Ti4CuN2 (R-3m)
functional: r2SCAN
formation energy: -1.16 eV/atom

Zr2SeS2 (C2/m)
functional: r²SCAN+rVV10
formation energy: -1.79 eV/atom

CuBS2 (I-42d)
functional: r²SCANh
formation energy: -0.48 eV/atom

Li2NiSn3O8 (P4332)
functional: r2SCAN
formation energy: -1.85 eV/atom

Mg2CuAl (Cmcm)
functional: r2SCAN
formation energy: -0.10 eV/atom

DyZrSb (I4/mmm)
functional: r2SCAN
formation energy: -0.94 eV/atom

CeIrCd2 (Cmcm)
functional: r2SCAN
formation energy: -0.48 eV/atom

CaSc2O4 (Pnma)
functional: HSE06
formation energy: -3.53 eV/atom